Calculations on gaseous WO2(NMe2) (name: (dimethylamido)dioxotungsten) with G0W0@ωB97X-D3(BJ)//ωB97X-D3(BJ) (remark: not checked against measurements) yield an ionization energy of occupied level 1, counted from the highest, degenerate levels grouped of 8.8 eV, an ionization energy of occupied level 2, counted from the highest, degenerate levels grouped of 10.2 eV, an ionization energy of occupied level 3, counted from the highest, degenerate levels grouped of 10.8 eV, an ionization energy of occupied level 4, counted from the highest, degenerate levels grouped of 11.3 eV, an ionization energy of occupied level 5, counted from the highest, degenerate levels grouped of 12.0 eV and an ionization energy of occupied level 6, counted from the highest, degenerate levels grouped of 12.7 eV.
Calculations on a Ga atom (neighbours O at 1.81, 1.84 and 1.92 Å; H at 1.57 Å; nearest metal Zn at 3.03 Å; 1.57 Å from the defect) at an O vacancy with one H 2.4 Å away (charge 0; as H on metal; the missing O was bonded to 1 In and 2 Ga; the metals nearest to the vacant site are In at 1.8 Å, In at 2.4 Å, Ga at 2.6 Å, Zn at 3.0 Å and Ga at 3.5 Å) in amorphous In-Ga-Zn oxide (In:Ga:Zn = 2:1:1) with r²SCAN (remark: a learned potential made the glass; this form is never the stable one in HSE06) yield an integrated s spin density within the atom's PAW sphere of 0.002 electrons, a l = 1 projected spin population in the atom's PAW augmentation sphere of 0.005 electrons and a d spin density integrated over the atom's PAW sphere of 0.002 electrons.
With LDA on r2SCAN+rVV10 geometries, we obtain for a zero-bias MIM junction of FE Hf0.5Zr0.5O2(001) (Pca2_1) with W(110) on both sides (8 cation monolayers, chemically ordered alloy, epitaxially strained bcc W, ideal abrupt monodomain, nonpolar reference cubic fluorite, Ta substituted for the electrode metal in the plane next to the film at the top interface, P pointing toward the bottom, away from the top interface) (remark: the same calculation in HSE06 missed its lab check) an electron barrier Φe at the interface with negative bound polarization charge of 1.10 eV, a Φn (P pointing toward the interface) of 1.68 eV, a p-type Schottky barrier with polarisation pointing away from the interface of 2.91 eV and a hole SBH at the interface on the head side of the polarization vector of 2.33 eV.
Calculations on neutral In–N bond hydrolysis in InCl2(H2O)–NHIn(OH)2(H2O) (InN cluster model) in water (hydrolysis in pure water, 3 additional explicit water molecules) with LC-ωPBE-D3(BJ)/SMD//B3LYP-D4 (remark: this method missed its lab check; includes the metal's uptake of water; the metal may hold too few waters; forms with a further bridge, which can be much lower, were left out) yield a G(reactant complex) − G(separated reactants) at 25 °C of -20.9 kJ/mol, a Gibbs energy of the transition state relative to the separated reactants (In-N breaks and 2 H transfers, 25 °C) of 44.0 kJ/mol and a Gibbs energy ΔG of the post-reactive complex relative to the reactants at infinite separation (25 °C) of -41.9 kJ/mol.
Calculations on a complex of a missing N atom and Ga replacing Al in wurtzite aluminium nitride (P63mc) (charge +2, spin 1/2, about Cs symmetry, nucleus: Al with 4 N at 1.87 to 1.92 Å, 6.35 Å from the atom with the most spin, mean of 2 alike) with PBEsol on HSE06 geometries (remark: the sign means little, as η is near 1) yield a quadrupole coupling constant CQ(²⁷Al) of 3.20 MHz.
Calculations on a C atom (bonded to 3 H and C; one of 3 alike) of intact adsorbed tBuNH2 on pristine (010) facet of Pnma NiSi (smallest lattice constant b) (surface concentration Γ = 0.89 nm⁻²) with PBEsol ΔSCF on r2SCAN+rVV10 geometries (remark: not checked against measurements; the thin slab distorts; the surface is metastable, as it has a lower form) yield a core-level C 1s binding-energy shift (relative to C bonded to 3 H and C in gaseous tBuNH2, after adding the adsorbate-free surface's work function) of -0.61 eV.
With HISS, we obtain for La on Hf's site in HfO2 (Pca21) (net spin 1 μB at charge 0 and 0 μB at charge -1) (remark: the same atoms are lower as another defect; such values missed their lab check) a Franck–Condon energy EFC in final charge state 0, from the ground-state geometry of initial charge state -1 of 1.29 eV, an electron–phonon coupling strength (Huang–Rhys factor) in charge state 0, from the geometry of charge state -1 of 36, an effective vibrational quantum ħΩ at charge 0 along the generalized coordinate Q between charge states 0 and -1 of 31 meV, a Franck–Condon energy EFC in final charge state -1, from the ground-state geometry of initial charge state 0 of 1.71 eV, an electron–phonon coupling strength (Huang–Rhys factor) in charge state -1, from the geometry of charge state 0 of 48 and an effective vibrational quantum ħΩ at charge -1 along the generalized coordinate Q between charge states 0 and -1 of 32 meV.
With ωB97M-V/SMD//B3LYP-D4, we obtain for the aqueous oxidation of the In-As bond of In(OH)2(H2O)-AsH2 (a cluster model of InAs) by H2O2 with H3O⁺ (3 further explicit waters, etchant at 1 mol/L, its parts already together, multistep oxidation) (remark: this method missed its lab check; B3LYP-D4 and ωB97M-V disagree, so the saddle may be misplaced; probably too high, as this functional overestimates saddles with a long O-O bond; the metal has fewer neighbors than in many solids, so may react far more easily than its film; the metal may hold too few waters; ωB97M-V's barriers on metals are below measured ones) a Gibbs free energy barrier at 25 °C (largest rise from the reactants or any preceding minimum) of 109.8 kJ/mol and a log10 k (Eyring, per bond, k in s⁻¹, 25 °C, 1 M preassociated etchant) of -6.4.
Calculations on Bi on Cd's site in zinc-blende CdS (F-43m) (with the pure elements as reservoirs) with rev-vdW-DF2 with HSE06 band edges (remark: not checked against measurements) yield a ΔHf (EF = E_VBM + Eg/2) of 0.98 eV and a most stable charge state with the Fermi level at midgap of 1 e.
With DD-PBE0 on HSE06 geometries, we obtain for a complex of an interstitial H atom and Ga replacing Sn in rutile tin(IV) oxide (P42/mnm) (charge +1, spin 1/2, about C1 symmetry, nucleus: Sn with 6 O at 2.03 to 2.22 Å, 4.9 Å from the atom with the most spin) (remark: the isotropic part lacks core polarization) an a_iso(¹¹⁹Sn) of 12.6 MHz and an A_dip(¹¹⁹Sn) (A∥ = A_iso + 2A_dip) of -0.66 MHz.
With PBEsol on HSE06 geometries, we obtain for W replacing Ga in beta-gallia (C2/m) (charge +1, spin 1, on the Ga site with 6 O at a mean 2.00 Å, about C1 symmetry, nucleus: W with 6 O at 1.95 to 2.11 Å, part of the defect and with the most spin) (remark: transition-metal guests' couplings missed their lab check; the orbital term is left out, and may be large; the isotropic part lacks core polarization) an axial hyperfine parameter b for ¹⁸³W (with A∥ = a + 2b) of 16.3 MHz.
Calculations on an unsupported (110) slab of rutile TiO2 (space group P42/mnm) containing 6 cation layers (unterminated 2×1 slab cell, 38 Å², 1 Ge replacing Ti, dopants in the middle of the slab) with r2SCAN+rVV10 (remark: not checked against measurements) yield an average ECN of Ge of 5.9, an average Ge–ligand distance in the first coordination shell of 1.908 Å, an average Bader charge on the germanium atoms of 2.55 e and a mean Δ(bond vector) far from dopants of 0.00 Å.
With rev-vdW-DF2, we obtain for an ordered monolayer of the phosphonic acid C12H27O3P (R-PO(OH)2 → RPO3H* + ½ H2, R = dodecyl) on bare TiC(100) (3.06 molecules per nm², 2 per cell) (remark: not checked against measurements) an average reaction energy per adsorbate (uncoated surface and gas as reference, negative = favourable) of -2.57 eV, a monolayer formation energy per unit area from the uncoated surface and the gas (negative if favourable) of -7.9 eV/nm² and a substrate workfunction (WF) before SAM deposition of 4.69 eV.
Calculations on an O atom (bonded to 2 In and 2 Zn; 3.54 Å from the defect) at an O vacancy (charge +2; the missing O was bonded to 4 In; nearest metals In at 2.3 Å, In at 2.4 Å, In at 2.4 Å, Zn at 2.8 Å and In at 3.3 Å) in a-In–Ga–Zn–O with cation ratio In:Ga:Zn = 1:1:2 with r²SCAN (remark: not checked against measurements; a learned potential made the glass; includes a lasting rearrangement of the glass; without the cell's charged background, about 0.2 eV higher per unit of positive charge; with the core hole its sign may differ) yield an initial-state ΔBE(O 1s) vs. the O mean in the defect-free film of 0.49 eV and an initial-state O 1s core-level shift (CLS) from the same atom's binding energy in the pristine structure of -0.01 eV.
With HSE06, we obtain for B replacing O in magnesium monoxide (MgO) (Fm-3m) a 0–0 transition energy for electron capture starting from charge state +4 of 4.42 eV, a structural relaxation energy after a defect of charge +4 captures an electron of 1.43 eV, a peak photon energy emitted if electron capture by the +4 charge state is radiative of 3.00 eV and a FWHM at 300 K of the luminescence from electron capture by a centre of charge +4 of 0.74 eV.
With rev-vdW-DF2, we obtain for Ru(acac)2(CO)2 adsorbed on Al-terminated RuAl(100) precovered with 4.3 C2H5 per nm² (1.61 nm² cell, acac: acetylacetonate) a total net Bader charge summed over the adsorbate atoms of -2.66 e, a change in work function due to adsorption of 0.20 eV and an ω_max of the adsorbate (harmonic) of 3089 cm^-1.
With r2SCAN+rVV10//rev-vdW-DF2, we obtain for the reaction C6H6* → cyclo[CCHCHCHCHCH]* + H* on Si-terminated Mo3Si(110) precovered with 17.7 Si per nm² (lateral cell area: 1.35 nm²) (remark: the same calculation in rev-vdW-DF2 missed its lab check on clean surfaces' barriers; the search may have missed a lower arrangement of the layer) a barrier height from the adsorbed reactant to the transition state of 0.98 eV, an apparent activation energy relative to the gas-phase reactant of 0.33 eV and a ΔETS relative to the clean surface (gas-phase reference for both) of -0.20 eV.
With HSE06, we obtain for an N atom (bonded to 1 H at 1.02 Å and 2 Si at 1.67 to 1.72 Å; 5.7 Å from the defect's centre; 1.5 Å into the amorphous Si3N4 from the interface) at an N vacancy (charge -1; 1.2 Å into the amorphous Si3N4 from the interface) in a stack of Si3N4 film on the Si(111) substrate (remark: one small model of the interface) a ground-state IAO charge of N of -1.04 e.
With DD-PBE0 on HSE06 geometries, we obtain for an interstitial Ni atom in α-aluminium oxide (R-3c) (charge +1, spin 1/2, about Ci symmetry, nucleus: Al with 6 O at 1.83 to 1.99 Å, 3.7 Å from the atom with the most spin, mean of 2 alike) (remark: the isotropic part lacks core polarization) an isotropic hyperfine parameter a for ²⁷Al of -1.19 MHz and a ²⁷Al anisotropic hyperfine constant b (A∥ = a + 2b) of 0.35 MHz.
With DD-r2SCAN, we obtain for Se replacing O in wurtzite zinc monoxide (lowest-energy configuration for each charge state) (remark: not checked against measurements) a P_min (q = 0), lowest principal value of the elastic dipole tensor Pij (P > 0 for expansion) of 15.2 eV, an intermediate eigenvalue of the elastic dipole tensor in charge state 0 (positive for lattice expansion) of 15.2 eV and a P1 in the 0 charge state (elastic dipole principal values ordered P1 ≥ P2 ≥ P3, positive for dilatation of the crystal) of 15.5 eV.
With ωB97M-V//ωB97X-D3(BJ), we obtain for the gas-phase dissociation P(NH2)(OtBu)2⁻ (in loosely held pieces) → P(NH2)(OtBu)⁻ + OtBu (remark: not checked against measurements; the ion is at best metastable) an energy of dissociation at 0 K of 3.13 eV.
Calculations on the acid hydrolysis of the Si–Br bond in Si(SiH3)3–Br (a cluster model of halogen-etched silicon) by H3O⁺ in aqueous solution (explicit solvation by 6 further H2O, 1 mol dm⁻³ etchant, by an associative mechanism) with ωB97M-V/C-PCM//B3LYP-D4 (remark: this method missed its lab check; probably too high, as the hydronium must stay beside the bond) yield a Gibbs free energy barrier at 25 °C (largest rise from the reactants or any preceding minimum) of 50.7 kJ/mol and a log10 of the Eyring rate constant per bond (s⁻¹) at 25 °C and 1 M etchant of 3.9.
With TASK, we obtain for Ga replacing Al near the interface of an amorphous Al2O3 layer on amorphous InGa3Zn2O8 (z = 1.2 Å into a-Al2O3 (z = 0 at interface 2), bonding neighbors: 4 O) (remark: one site in one model; shallow levels aren't counted; includes a wider rearrangement of the stack) a q for E_VBM ≤ EF ≤ E_CBM in a-InGa3Zn2O8 of 0.00 e.
Calculations on an O atom (bonded to 2 Ga and 2 Zn; 2.93 Å from the defect) at an O vacancy holding two H (charge +2; as one H on metal and a hydroxyl; the missing O was bonded to 3 Ga; nearest metals Ga at 1.8 Å, Ga at 1.8 Å, Ga at 2.5 Å, Ga at 3.3 Å and Ga at 3.4 Å) in amorphous Ga-Zn oxide (Ga:Zn = 5:1) with HSE06 on r2SCAN geometries (remark: such values missed their lab check; a learned potential made the glass) yield an electric quadrupole coupling constant C_Q of the O-17 nucleus of 3.98 MHz.
Calculations on molybdenum(IV) sulfide (MoS2) (P63/mmc) (2H phase, stretched in the [10-10] direction, transverse and shear stresses relaxed) with rev-vdW-DF2 yield a true tensile stress at 30% strain of 25.0 GPa and a true tensile stress at 32.5% strain of 23.9 GPa.
With RPBE//r2SCAN+rVV10, we obtain for the reaction Sr* + TMEDA(g) → Sr(TMEDA)* (TMEDA = tetramethylethylenediamine) at a top Sr atom (originally bonded to 7 F) on SrF2 (111) (A = 1.29 nm² per surface cell) (remark: not checked against measurements) a reaction energy for uptake of the ligand of 0.24 eV.
Calculations on the band of the symmetric Ge-H stretch of GeH3 bonded to Si (one mode per cell) at the reacting site after the step Ge2H6(g) → GeH3* + GeH3* (at the two atoms of one dimer (bare Si and bare Ge)) on otherwise H-terminated Si(001)-2×1 (A_cell = 2.4 nm²) with rev-vdW-DF2 (remark: the product may have lower forms) yield a harmonic vibrational wavenumber ν̃ of 2037 cm^-1.
With PBEsol on rescaled r2SCAN geometries, we obtain for an unsupported 2.94-nm-thick nanosheet with (11-20) faces, made of tantalum(III) nitride (TaN) (P-6m2) (20-layer slab) a max. site magnetic moment of 0.25 μ_B, a lowest site magnetic moment (largest moment taken as positive) of 0.00 μ_B and a summed site magnetic moments Σm_i per 40-atom cell of 0.64 μ_B.
Calculations on an interstitial Pt atom in cubic boron monoarsenide (F-43m) with HSE06 yield a nearest-neighbor Pt-B distance (charge state +1) of 2.01 Å and a nearest-neighbor Pt-B distance (charge state 0) of 2.04 Å.
With r2SCAN+rVV10, we obtain for polar orthorhombic (Pca21) ZrO2 with Al on 3.12% of the cation sites and V on 3.12% of the cation sites (fully relaxed Zr30AlVO64 supercell, one special quasi-random structure) (remark: not checked against measurements) a bulk modulus (Voigt–Reuss–Hill average) of 191 GPa and a modulus of rigidity (Hill average) of 95 GPa.
Calculations on a complex of Ti replacing Hf and P replacing Si in hafnium(IV) silicate (HfSiO4) (I41/amd) (charge -2, spin 1/2, about C1 symmetry, nucleus: Ti with 7 O at 2.05 to 2.55 Å, part of the defect and with the most spin) with PBEsol on HSE06 geometries (remark: transition-metal guests' couplings missed their lab check; the orbital term is left out, and may be large) yield a ⁴⁷Ti anisotropic hyperfine coupling b (A∥ = a + 2b) of 16.9 MHz.
With r2SCAN+rVV10//rev-vdW-DF2, we obtain for atomic Si adsorbed on Si-terminated C54-TiSi2(111) precovered with 8.8 Si per nm² (lateral cell area: 1.82 nm²) (remark: the same calculation in rev-vdW-DF2 missed its lab check on clean surfaces; the search may have missed a lower arrangement of the layer) a formation energy relative to SiH4(g) and H2(g) of -0.09 eV.